MgAu14Cu [P4/mmm], Au-site Zn (site 4 of 5), on 1 of 28 sublattice sites; DFT (r2SCAN); substitution energy E_sub: -0.3 eV
Te2As2S [R-3m]; MS-PBEl; conduction-band effective mass: 0.10 m_0
Mo2SSeTe2, Bi substituting for Se in a sheet, 1 in 6; N12 (remark: doubtful); M_tot per cell: 0.495 Bohr magnetons; maximum site-projected spin moment: 0.088 Bohr magnetons
NbNi4Ag [F-43m]; PET-OMat-S (machine-learned potential); formation energy: -0.1 eV atom⁻¹
SrMgPdAg(11-20) surface [R3m], film 4.6 angstroms in thickness; DFT (PBEsol); γ_surf: 0.8 J/m^2
AlBNP [P3m1], Si substituting for B, 1 in 9; DFT (LDA) (remark: doubtful); M_tot per cell: 0.001 Bohr magnetons; maximum site-projected spin moment: 0.000 Bohr magnetons
FeCoPt2 [I4/mmm]; DFT (PBEsol); unit-cell edge length a: 3.773 Å; unit-cell parameter c: 7.420 Å; theoretical density: 15.87 g/cc; nearest-neighbor distance averaged over all atoms: 2.646 Å; minimum interatomic distance: 2.646 Å
Ca2Pt3AlSi4 [C222], Pd substituting for Pt (4-fold site), 1 in 9; OFR2; electronic DOS in a window of about ±0.4 eV centered on the Fermi energy: 0.351 states/eV per atom
ordered ZnSn0.5Si0.5As2(100) surface [I-42m], film 14.2 angstroms in thickness; hybrid DFT (HSE06); theoretical E_g: 0.8 eV
LaAg4Sn [F-43m], neutral Sn-on-Ag antisite defect, 24 atoms per supercell, pure elements as reference; AM05 (remark: doubtful: it includes the strain energy of another functional's geometry); formation energy: 0.2 eV
L12 TiCo3 [Pm-3m]; DFT (PBEsol); unit-cell edge length a: 3.528 Å; vs observed: a = 3.613 Å (cubic)
Cs2MgPb [Cmcm], neutral Pb vacancy defect, 32-site supercell; DFT (PBEsol) (remark: doubtful); M_tot per cell: 0.208 Bohr magnetons; maximum site-projected spin moment: 0.011 Bohr magnetons
Sc2SbS [Pnma], (100) surface, 9.9 Å film; WC (remark: doubtful: it includes the strain energy of another functional's geometry); γ_surf: 1.4 J/m^2
Hf2PdCu2(100) surface [P4/mbm], film 6.8 angstroms in thickness; DFT (PBEsol); work function φ: 3.9 eV
MgZn6O7 [Cm], neutral H interstitial, 28 atoms per supercell, pure elements as reference; BEEF-vdW (remark: doubtful: it includes the strain energy of another functional's geometry); formation energy: 2.0 eV
Zr4InN3 [P6_3/mmc]; DFT (LDA); electronic DOS in a window of about ±0.4 eV centered on the Fermi energy: 0.285 states/eV per atom
Pt2Pd2Sn, (100)-oriented film, thickness ≈ 9 Å, indexed as {100} in the underlying tetragonal cell, Cu substituted for the outermost Pd; DFT (PBEsol); work function φ: 4.9 eV
Ca2Ga2Al5 [P4/mmm], neutral Ga-on-Al antisite (10-fold site), 36-atom cell, from the pure elements; SOGGA; formation energy: -0.2 eV
Sr2PtSn6(0001) surface [P-3m1], film 12.0 angstroms in thickness; DFT (r2SCAN) (remark: doubtful: the cells may differ in a second way, such as a distortion that only some of them made, so their differences needn't come from the stated change); electronic DOS in a window of about ±0.2 eV centered on the Fermi energy: 0.534 states/eV per atom
W6PCl17 [Imm2], neutral F interstitial, 24-site supercell; r2SCAN+rVV10; M_tot per cell: 1 Bohr magnetons
MgY3Ag4 [P4/mmm], Y-site Sc (site 3 of 3), on 1 of 12 sublattice sites; DFT (r2SCAN); electronic DOS in a window of about ±0.4 eV centered on the Fermi energy: 0.677 states/eV per atom
Li2IrBr2Cl4 [P-1]; optPBE-vdW; electronic DOS in a window of about ±0.4 eV centered on the Fermi energy: 0.691 states/eV per atom; ΔE_mix vs. R-3 Li2IrCl6 and R-3 Li2IrBr6: -0.101 meV per atom
indium(II) bromide [Pnna], In-site Ga (4-fold site), on 1 of 16 sublattice sites; TM (remark: doubtful: it includes the strain energy of another functional's geometry); substitution energy E_sub: -0.1 eV
ordered CsUHf0.5Ti0.5Te5 [P2/m]; DFT (LDA) (remark: doubtful: it includes the strain energy of another functional's geometry); formation energy: -0.8 eV atom⁻¹